Computed values

According to r²SCAN, the recoil ejection of Al from the surface of initially clean Al(100) with 12.6 F atoms added per nm² (kick along the outward normal to the Al atom, which has 6 Al-F and 2 Al-Al bonds to the surface and lies 1.16 Å below the highest atom, 1.27 nm² cell at 0 K) has an average Al-F bond length to the surface before the kick of 1.82 Å, a mean Al-Al bond length between it and the surface before the kick of 2.82 Å, a pre-kick Bader charge of the kicked Al of 2.56 e, a pre-recoil average Bader net charge of the aluminum atoms bonded to it of 2.56 e and a pre-recoil average Bader net charge of the fluorine atoms bonded to it of -0.89 e.